{"compound": "Al0.6875Ga0.3125As0.1875P0.8125/GaP interface grown on In0.0625Ga0.9375P(001)", "method": "HSE06 with spin–orbit coupling", "electron barrier from the first layer into the second [eV]": 0.334, "hole barrier from the first layer into the second [eV]": -0.267, "calculated first layer's gap [eV]": 2.082, "calculated second layer's gap [eV]": 2.149}
{"compound": "largely disordered HfRu gate on amorphous HfO2, with 7 interfacial O atoms per nm²", "method": "DFT-r2SCAN", "remark": "a learned potential made the glass; this method failed its lab check", "effective work function [eV]": 4.047}
{"compound": "Nb3Ga2 on 3C-SiC(110)", "method": "DFT-r2SCAN", "interface energy [J/m²]": 2.60}
{"compound": "ε-Ni3N(10-11)/orthorhombic PtSi(011) junction", "method": "r²SCAN+rVV10", "work of separation [J/m²]": 3.95, "shortest distance across [Å]": 2.20, "contact potential [eV]": -0.59}